A free-standing 2D crystal of V2Se3Te (-2.4% in-plane biaxial strain) was studied in r2SCAN (remark: doubtful: so small a gap may close between the k-points), where its calculated E_gap equals 0.1 eV. Experiment gives GaS (P63/mmc) a band gap of 2.4 eV (approximate). GaS (space group P-6m2) was studied in LDA, where its calculated E_gap equals 1.3 eV. Measurements on TaGeSi (phase not stated) find a band gap of 0 eV (metallic, no gap). Within SCAN, TaGeSi (space group No. 107) is found to have a calculated E_gap of 0.0 eV. HgZn5S4Se2 (space group No. 8) (+1.5% biaxial strain parallel to (001)) was studied in PBE+D3, where its calculated E_gap equals 1.1 eV. Within AM05, Li6SiMoO8 (space group Pm) is found to have a calculated E_gap of 2.7 eV. Within PBE, a sheet of GeBi2Se2Te2 (+2% uniaxial strain in its plane, at right angles to a shortest lattice vector) is found to have a calculated E_gap of 0.0 eV. Within r2SCAN, TiGeO4 (space group No. 216) is found to have a calculated E_gap of 4.9 eV. Within PBE+D3(BJ), MoReTe4 (space group No. 8) (under uniaxial strain of -1.5% in the [010] direction) is found to have a calculated E_gap of 0.0 eV.